At the HSE06 on r2SCAN geometries level, a Ga atom (bonded to 4 O at 1.79 to 1.89 Å) (the higher in coupling of 2 such) in a-GaZnO (Ga:Zn = 5:1) (defect-free, melt-quenched sample 2) (remark: such values missed their lab check; a learned potential made the glass) shows a quadrupole coupling C_Q of ⁷¹Ga of 20.2 MHz.

According to HSE06 on r2SCAN geometries, a Ga atom (bonded to 4 O; 3.73 Å from the defect) at interstitial H (charge -1; as a hydroxyl; nearest metals Ga at 2.3 Å, In at 2.5 Å, In at 2.7 Å, In at 2.9 Å and Zn at 3.2 Å) in amorphous mixed oxide of indium, gallium and zinc in the atomic proportions 2:2:1 (remark: such values missed their lab check; a learned potential made the glass; metals trap two of the electrons, and in HSE06 such forms are almost never as stable as charge +1; the sign means little, as η is near 1) has a quadrupole coupling C_Q of ⁷¹Ga of 23.6 MHz.

At the LAK on r2SCAN geometries level, a Ga atom (bonded to 5 O at 1.85 to 2.02 Å) in amorphous-phase Ga₂O₃ (defect-free, melt-quenched sample 1) (remark: such values missed their lab check; a learned potential made the glass) shows a quadrupole coupling C_Q of ⁷¹Ga of -24.6 MHz.

According to LAK on r2SCAN geometries, a Ga atom (bonded to 4 O; 2.71 Å from the defect) at interstitial H (charge -1; as a hydroxyl; nearest metals Zn at 2.5 Å, Ga at 2.7 Å, Ga at 2.8 Å, Zn at 2.8 Å and In at 2.9 Å) in amorphous InGaZnO4 (cooled at 3 K/ps) (remark: such values missed their lab check; a learned potential made the glass; metals trap two of the electrons, and in HSE06 such forms are almost never as stable as charge +1) has a quadrupole coupling C_Q of ⁷¹Ga of 26.6 MHz.

According to LAK on r2SCAN geometries, a Ga atom (bonded to 5 O; 3.24 Å from the defect) at interstitial H (charge -1; as H on metal; nearest metals In at 1.7 Å, Ga at 2.3 Å, In at 3.0 Å, Ga at 3.2 Å and Ga at 3.2 Å) in a-InGaO (In:Ga = 3:1) (remark: such values missed their lab check; a learned potential made the glass; the structure isn't a minimum in HSE06; usually not the lowest form at this charge; includes a lasting rearrangement of the glass; the sign means little, as η is near 1) has a quadrupole coupling C_Q of ⁷¹Ga of 14.6 MHz.

At the HSE06 on r2SCAN geometries level, a Ga atom (bonded to 4 O; 3.23 Å from the defect) at an O vacancy holding one H (charge -1; as H on metal; the missing O was bonded to 2 In and 1 Ga; nearest metals In at 1.8 Å, In at 2.1 Å, Ga at 2.1 Å, In at 3.7 Å and Ga at 3.7 Å) in a-InGaO (In:Ga = 1:1) (remark: such values missed their lab check; a learned potential made the glass; metals trap two of the electrons, and in HSE06 such forms are almost never as stable as charge +1) shows a quadrupole coupling C_Q of ⁷¹Ga of -19.7 MHz.

At the r²SCAN level, a Ga atom (bonded to 4 O at 1.82 to 1.87 Å) in amorphous mixed oxide of indium, gallium and zinc in the atomic proportions 1:1:2 (defect-free, melt-quenched sample 5) (remark: such values missed their lab check; a learned potential made the glass; the sign means little, as η is near 1) shows a quadrupole coupling C_Q of ⁷¹Ga of -7.8 MHz and a field-gradient asymmetry η of 0.94.

According to r²SCAN, a Ga atom (bonded to 4 O; 3.52 Å from the defect) at an O vacancy (charge +2; the missing O was bonded to 2 In and 1 Ga; nearest metals Ga at 2.0 Å, In at 2.0 Å, In at 2.9 Å, In at 3.4 Å and Ga at 3.5 Å) in amorphous mixed oxide of indium, gallium and zinc in the atomic proportions 1:2:1 (remark: such values missed their lab check; a learned potential made the glass; includes a lasting rearrangement of the glass) has a quadrupole coupling C_Q of ⁷¹Ga of 15.7 MHz and a field-gradient asymmetry η of 0.33.

At the HSE06 on r2SCAN geometries level, a Ga atom (bonded to 4 O; to 5 O without the defect; 2.46 Å from the defect) at an O vacancy holding two H (charge 0; as two H on metals; the missing O was bonded to 1 In, 1 Ga and 2 Zn; nearest metals Zn at 2.0 Å, Zn at 2.0 Å, Ga at 2.5 Å, In at 2.8 Å and Zn at 3.1 Å) in amorphous mixed oxide of indium, gallium and zinc in the atomic proportions 2:1:2 (remark: such values missed their lab check; a learned potential made the glass; includes a lasting rearrangement of the glass) shows a quadrupole coupling C_Q of ⁷¹Ga of 44.5 MHz.

At the HSE06 on r2SCAN geometries level, a Ga atom (bonded to 5 O at 1.88 to 2.11 Å) in amorphous In-Ga-Zn oxide (In:Ga:Zn = 4:1:1) (defect-free, quenched sample 3) (remark: such values missed their lab check; a learned potential made the glass; the sign means little, as η is near 1) shows a quadrupole coupling C_Q of ⁷¹Ga of -6.7 MHz.

At the HSE06 on r2SCAN geometries level, a Ga atom (bonded to 4 O; 3.49 Å from the defect) at an O vacancy (charge 0; the missing O was bonded to 3 Ga; nearest metals Ga at 1.4 Å, Ga at 1.6 Å, Ga at 3.3 Å, Zn at 3.3 Å and Zn at 3.3 Å) in amorphous mixed oxide of indium, gallium and zinc in the atomic proportions 1:3:2 (remark: such values missed their lab check; a learned potential made the glass) shows a quadrupole coupling C_Q of ⁷¹Ga of -13.0 MHz.

According to LAK on r2SCAN geometries, a Ga atom (bonded to 4 O; to 5 O without the defect; 2.30 Å from the defect) at an O vacancy (charge 0; the missing O was bonded to 1 In and 3 Ga; nearest metals In at 1.8 Å, Ga at 2.0 Å, Ga at 2.3 Å, Ga at 2.3 Å and Zn at 3.5 Å) in amorphous mixed oxide of indium, gallium and zinc in the atomic proportions 2:3:1 (remark: such values missed their lab check; a learned potential made the glass) has a quadrupole coupling C_Q of ⁷¹Ga of 18.3 MHz.